Crystal  Case  Theory  Remark  Result
amorphous-phase SiO2  one Cl2 molecule, at one cell's bottleneck, in a ring of 9 Si and 9 O atoms, centred 2.46 Å from the nearest atom of the undisturbed glass, closest contact Cl to O 2.85 Å  transition-state theory on r2SCAN+rVV10  not checked against measurements; a learned potential made the glass; may hold only below about 10^2 Pa; uncertain by an order of magnitude or more; a real film may be far more permeable  log10 permeability coefficient (mol m⁻¹ s⁻¹ Pa⁻¹) for that cell at 25 °C, dilute gas -19.2
methyl-terminated OSG (SiCOH) with Me/Si ≈ 0.67 (Si27C18O45H54 cell)  one H2O molecule, at one cell's bottleneck, centred 2.19 Å from the nearest atom of the undisturbed glass, closest contact H to H 2.23 Å  transition-state theory on r2SCAN+rVV10  not checked against measurements; the glass is a bond-switching model; may hold only below about 10^5 Pa; a lower path may be missing; the top is approximate, as no saddle converged; uncertain by an order of magnitude or more; a real film may be far more permeable  log10 permeability coefficient (mol m⁻¹ s⁻¹ Pa⁻¹) for that cell at 25 °C, dilute gas -10.4
OH-containing amorphous SiO2 (OH/Si molar ratio 1/6, cell composition Si36O75H6)  one CO2 molecule  transition-state theory on r2SCAN+rVV10  not checked against measurements; the glass is a bond-switching model; uncertain by an order of magnitude or more; a real film may be far more permeable; in some cells a lower path may be missing  median log10 gas permeability over 5 cells (mol·m⁻¹·s⁻¹·Pa⁻¹, dilute limit, 200 °C) -20.9; median log10 gas permeability over 5 cells (mol·m⁻¹·s⁻¹·Pa⁻¹, dilute limit, 400 °C) -19.2
organosilicate glass (SiCOH) with CH2 as a quarter of its bridges (modelled as Si32C16O48H32)  one Xe atom, at one cell's bottleneck, in a ring of 12 Si, 3 C and 9 O atoms, centred 1.57 Å from the nearest atom of the undisturbed glass, closest contact Xe to H 2.62 Å  transition-state theory on r2SCAN+rVV10  not checked against measurements; the glass is a bond-switching model; uncertain by an order of magnitude or more; a real film may be far more permeable  log10 permeability coefficient (mol m⁻¹ s⁻¹ Pa⁻¹) for that cell at 200 °C, dilute gas -23.6; log10 permeability coefficient (mol m⁻¹ s⁻¹ Pa⁻¹) for that cell at 400 °C, dilute gas -20.8